Simulation summary

## the reaction MoCp2* + H* → Mo(Cp)* + CpH* on Mo(321)
r²SCAN+rVV10//rev-vdW-DF2 results
remark: the same calculation in rev-vdW-DF2 missed its lab check; the saddle is only one stage's, and another may be higher; the barrier may be far too high, as the path may not begin at the reactant's lowest pose; DFT didn't follow the whole path; the saddle is mainly another motion than the bond's breaking
ETS − EIS, with the reactants adsorbed separately as the initial state: 1.59 eV

## reaction Ru(dmbd)(CO)3* + O* → Ru(CO)3* + CH3C(CH2)C(CH2)(CH3)O* on Ru(0001), dmbd: 2,3-dimethylbutadiene
RPBE//rev-vdW-DF2 results
remark: a ligand is bound by another atom than usual; only an estimate, as no saddle converged
ETS − EIS, with the reactants adsorbed separately as the initial state: 2.59 eV